Calculated properties

ωB97M-V/SMD//B3LYP-D4 with no outer waters run on [Fe(C2H3O2)(OH)(H2O)4] in water, octahedral, quintet, ligand bound by 1 carboxyl O; ligand, in any protonation state: acetate finished: Fe–ligand Wiberg bond order (carboxyl O donor) = 0.19, iron–hydroxo Wiberg bond order (WBO) = 0.35, smallest Wiberg bond order among the Fe–OH2 bonds = 0.11, maximum Fe–OH₂ Wiberg bond index = 0.13